## GaAl5P4As2 [P3m1], neutral v_P (site 4 of 4), 36-atom simulation cell
r2SCAN+D4 results
max. atomic spin moment m_s: 0.105 Bohr magnetons

## HfZrVS6 [Cm], isolated sheet, 2-layer
HSEsol results
max. atomic spin moment m_s: 1.073 Bohr magnetons